Computed values

Within rev-vdW-DF2//r2SCAN+rVV10, the reaction [C4H9S]* + HfCl4 → Cl* + [C4H9S]HfCl3 at a full inhibitor layer of butanethiol (bound by BuSH → C4H9S* + ½ H2; 5.7 per nm²) on clean Ru(0001) surface (1.57 nm² supercell) (remark: not checked against measurements; the separated products may be too high) is found to have an overall reaction energy, separated reactants to separated products of 1.25 eV. the reaction Mo(PhEt)* + O* → Mo(cyclo[C(CHCH3)CHCHCHCHCH])* + OH* on Mo(110) (PhEt: ethylbenzene) was studied in RPBE//rev-vdW-DF2 (remark: this method puts whole depositions too far uphill), where its reaction energy for separately adsorbed reactants and products equals 0.99 eV.